Simulation summary

Within HSE06, a pair made of substitutional Mg on the Zr site and substitutional Ca on the Zr site (Mg_Zr–Ca_Zr) in baddeleyite (ZrO2) (remark: the host may rearrange around Ca_Zr–Mg_Zr(-2)) is found to have a net spin moment (charge -2) of 0 μB.
Within HSE06, a pair made of a Cu interstitial defect and substitutional Hf on the Si site (Cu_i–Hf_Si) in α-quartz SiO2 in P3221 (remark: the host may rearrange around Hf_Si–Cu_i(-1)) is found to have a net spin moment (charge -1) of 0 μB.
A pair made of substitutional Sc on the Hf site and substitutional F on the O site (Sc_Hf–F_O) in HfO2 in Pca21 was studied in HSE06, where its net spin moment (charge +1) equals 1 μB, its net spin moment (charge 0) equals 0 μB and its net spin moment (charge -2) equals 0 μB.
N on Si's site next to interstitial Ni in diamond cubic Si in Fd-3m was studied in HSE06 (remark: the host may rearrange around N_Si–Ni_i(-1)), where its net spin moment (charge -1) equals 0 μB.
Within HSE06, Zr on Al's site in alpha-Al2O3 in R-3c is found to have a net spin moment (charge +1) of 0 μB, a net spin moment (charge 0) of 1 μB and a net spin moment (charge -1) of 2 μB.
A pair made of substitutional P on the Si site and substitutional Mg on the Si site (P_Si–Mg_Si) in 4H-SiC was studied in HSE06, where its net spin moment (charge +1) equals 2 μB, its net spin moment (charge 0) equals 1 μB and its net spin moment (charge -1) equals 0 μB.
A pair made of a vacancy on the Ga sublattice and substitutional Ge on the Ga site (V_Ga–Ge_Ga) in monoclinic Ga2O3 was studied in HSE06 (remark: the host may rearrange around Ge_Ga–v_Ga(+1); another spin is within 0.1 eV), where its net spin moment (charge +1) equals 3 μB.
Substitutional S on the N site (S_N) in GaN was studied in HSE06, where its net spin moment (charge +1) equals 0 μB.